Simulation summary

Within CHGNet 0.3.0 (machine-learned potential), MoO$_{6}$W (P4mm, No. 99) (+2.4% biaxial strain in the (110) plane) is found to have a mean in-plane stress, positive in tension of 7.580 GPa.
Ag$_{9}$AuIn$_{2}$ (P4/mmm, No. 123) (+2.4% biaxial strain in the (100) plane, other dimensions held) was studied in PBEsol, where its mean in-plane stress, positive in tension equals 5.036 GPa.
Within PBE+D4, AlGa$_{3}$InSb$_{5}$ (Imm2, No. 44) (+1.2% biaxial strain in the (001) plane) is found to have a mean in-plane stress, positive in tension of 0.799 GPa.
GeBiSbTe4 (C2/m) (-2.4% biaxial strain in the (001) plane, other dimensions held) was studied in PBEsol, where its mean in-plane stress, positive in tension equals -3.417 GPa.
Within PBEsol, GeSi2N4 (Pm) (-1% biaxial strain in the (100) plane) is found to have a mean in-plane stress, positive in tension of -4.181 GPa.
Within PBEsol, MoO$_{12}$W$_{3}$ (Pmm2, No. 25) (+1.6% biaxial strain in the (001) plane) is found to have a mean in-plane stress, positive in tension of 7.092 GPa.
CoSiTi (P$\bar{6}$2m, No. 189) (+1% biaxial strain in the (0001) plane) was studied in PBEsol (remark: doubtful), where its mean in-plane stress, positive in tension equals 2.695 GPa.
Within PBE+D3(BJ), nevskite (BiSe) (P-3m1) (-1.5% biaxial strain in the (0001) plane) is found to have a mean in-plane stress, positive in tension of -1.112 GPa.
Si2N2O (Cmc21) (-3% biaxial strain in the (010) plane) was studied in PBE, where its mean in-plane stress, positive in tension equals -9.673 GPa.
fluorite-type cobalt disilicide (+1.5% biaxial strain in the (001) plane) was studied in PBEsol (remark: doubtful), where its mean in-plane stress, positive in tension equals 3.222 GPa.
BaHfO$_{6}$SrTi (F$\bar{4}$3m, No. 216) (-2.4% biaxial strain in the (001) plane, other dimensions held) was studied in PBEsol, where its mean in-plane stress, positive in tension equals -12.23 GPa.
Within PBEsol, As$_{2}$CoFe (Pmn2$_{1}$, No. 31) (+2.4% biaxial strain in the (001) plane, other dimensions held) is found to have a mean in-plane stress, positive in tension of 9.707 GPa.
SSn$_{2}$Te (Pm, No. 6) (-0.75% biaxial strain in the (010) plane) was studied in PET-OMAD-S (machine-learned potential), where its mean in-plane stress, positive in tension equals -0.468 GPa.
Within Tersoff (force field), R8 germanium (R$\bar{3}$, No. 148) (-2.25% biaxial strain in the (11-20) plane, other dimensions held) (remark: doubtful) is found to have a mean in-plane stress, positive in tension of -2.183 GPa.
Within RPBE, RuCuAl (F-43m) (+3% biaxial strain in the (111) plane) (remark: doubtful) is found to have a mean in-plane stress, positive in tension of 2.049 GPa.
LiCuVO4 (Imma) (-1.5% biaxial strain in the (010) plane) was studied in PBEsol (remark: doubtful), where its mean in-plane stress, positive in tension equals -2.970 GPa.
Within revPBE+D3(BJ), C$_{3}$GePb$_{4}$ (P$\bar{4}$m2, No. 115) (+3% biaxial strain in the (001) plane, other dimensions held) is found to have a mean in-plane stress, positive in tension of 3.554 GPa.
wurtzite magnesium telluride (+1.6% biaxial strain in the (11-20) plane) was studied in LDA, where its mean in-plane stress, positive in tension equals 0.823 GPa.
Within PBEsol, GeSi (P3m1, No. 156) (+3% biaxial strain in the (11-20) plane, other dimensions held) is found to have a mean in-plane stress, positive in tension of 5.314 GPa.
CGePbSn (P$\bar{4}$m2, No. 115) (-1.6% biaxial strain in the (001) plane) was studied in PBE, where its mean in-plane stress, positive in tension equals -1.231 GPa.
cubic cesium tin iodide (Pm$\bar{3}$m, No. 221) (-2.4% biaxial strain in the (111) plane, other dimensions held) was studied in PBEsol, where its mean in-plane stress, positive in tension equals -0.946 GPa.
GaIn$_{2}$O$_{6}$Sc (R3, No. 146) (-3% biaxial strain in the (0001) plane) was studied in PBE, where its mean in-plane stress, positive in tension equals -10.76 GPa.
Ag$_{2}$InSn (P3m1, No. 156) (+1.6% biaxial strain in the (0001) plane) was studied in PBEsol, where its mean in-plane stress, positive in tension equals 1.409 GPa.
SnSi2CGe2 (I-4m2) (-1.6% biaxial strain in the (001) plane) was studied in PBEsol, where its mean in-plane stress, positive in tension equals -1.634 GPa.
Cd$_{3}$MgO$_{6}$Zn$_{2}$ (Cm, No. 8) (+1.6% biaxial strain in the (001) plane, other dimensions held) was studied in PBE, where its mean in-plane stress, positive in tension equals 3.722 GPa.
Within PBEsol, BaO$_{9}$Sr$_{2}$Ti$_{3}$ (P$\bar{3}$m1, No. 164) (+2% biaxial strain in the (11-20) plane) is found to have a mean in-plane stress, positive in tension of 6.985 GPa.
Within rev-vdW-DF2, S$_{5}$SeSn$_{6}$ (Amm2, No. 38) (-3% biaxial strain in the (001) plane, other dimensions held) is found to have a mean in-plane stress, positive in tension of -4.382 GPa.
γ-Si3N4 (Fd-3m) (+1% biaxial strain in the (001) plane, other dimensions held) was studied in PBEsol, where its mean in-plane stress, positive in tension equals 6.940 GPa.
NbRuO4 (Cmmm) (+1% biaxial strain in the (010) plane) was studied in r2SCAN, where its mean in-plane stress, positive in tension equals 6.379 GPa.
BiGe$_{2}$SbSe$_{4}$Te (Cm, No. 8) (-3.6% biaxial strain in the (100) plane) was studied in PBE, where its mean in-plane stress, positive in tension equals -3.179 GPa.
MoSe$_{2}$Te$_{2}$W (P3m1, No. 156) (+3% biaxial strain in the (0001) plane, other dimensions held) was studied in rev-vdW-DF2, where its mean in-plane stress, positive in tension equals 4.921 GPa.
Within PBEsol, LaRh3Ga2 (P6/mmm) (-1% biaxial strain in the (0001) plane) is found to have a mean in-plane stress, positive in tension of -2.352 GPa.